Simulation summary

Within r²SCAN, α-GeTe (space group R3m) ((0001)-plane biaxial strain: -0.8%) is found to have an average electron effective mass of 0.18 m₀.
CsK2P (cesium potassium phosphide) (space group Fm-3m) was studied in MS2 (remark: doubtful), where its average electron effective mass equals 0.40 m₀.